DFT results

BEEF-vdW gives Ba1 Si2 Zn2 [I4/mmm] a density of states within about 0.2 eV of the Fermi level of 0.194 states/eV per atom.
HSE06 gives the neutral Ca vacancy in Ca2 Pt4 Sn3 Zn1 [P-4m2] (30 atoms per supercell, pure elements as reference) (remark: doubtful: it includes the strain energy of another functional's geometry) a formation energy of 3.13 eV.
r2SCAN gives Cu1 F8 Mg2 [C2/m] a largest spin moment on one atom of 0.589 μB and a median energy of the optical transitions of 1.506 eV.
AM05 predicts that a neutral Hf-on-Pt antisite defect in Al1 Hf2 Pt2 Sb1 [Fdd2] (24 atoms per supercell, pure elements as reference) (remark: doubtful: it includes the strain energy of another functional's geometry) has a formation energy of 6.46 eV.
r2SCAN+SOC gives a (010)-oriented Ge2 Mo1 Si2 W1 surface [Amm2] (d_slab = 9.2 Å) (remark: doubtful: it includes the strain energy of another functional's geometry) a surface energy of 2.02 J/m2.
M05-2X predicts that Ga1 In1 S1 Se1 [R3m] has a calculated widest gap near the Fermi level of 3.853 eV and a calculated gap between filled and empty levels of 3.853 eV.
PET-MAD-S 1.6 (machine-learned potential) gives Al1 Ti2 W1 [P4/mmm] a volume of 16.1 Å³/atom.
PET-MAD-S 1.6 (machine-learned potential) gives a neutral C-on-Si antisite defect (site 5 of 5) in C3 Si5 [P3m1] (32-atom supercell, Si-rich conditions) a formation energy of 3.79 eV.
r2SCAN gives the neutral La self-interstitial in Ge1 La1 Zr1 [P4/nmm] (24 atoms per supercell, pure elements as reference) a formation energy of 1.71 eV.
HSE06 predicts that a (100)-oriented Al1 Cu1 Ga1 surface [P4/nmm] (d_slab = 4.1 Å) (remark: doubtful: it includes the strain energy of another functional's geometry) has a surface energy of 1.09 J/m2.
PBEsol predicts that a substitutional Mn impurity at the vanadium site in Al1 In2 O6 V1 [R3] (1 out of 4) has a substitution energy of 1.42 eV.
WC gives a (110)-oriented Cs3 F1 H2 surface [I4/mmm] (d_slab = 12.2 Å) an ionization potential of 2.82 eV.